At the RPBE//rev-vdW-DF2 level, an adlayer of EtCp on Ni/Si-terminated NiSi(010) (axes b < a < c) (1.73 nm² cell) (remark: not checked against measurements; lies above a mixture of thinner and denser layers in rev-vdW-DF2) shows a mean formation energy per adsorbate (4.0 per nm², against CH4(g) and H2(g)) of 8.74 eV. According to B3LYP-D4/C-PCM with no outer waters, the monoanion [Ru(HO2)(OH)4(H2O)]⁻ in water solution (octahedral, triplet, ligand bound by 1 O, protonated at O; ligand, in any protonation state: peroxide) has a bond length from Ru to the ligand's O of 1.957 Å, a shortest bond length from Ru to hydroxide of 1.953 Å, a longest bond length from Ru to hydroxide of 1.995 Å and a bond length from Ru to water of 2.193 Å.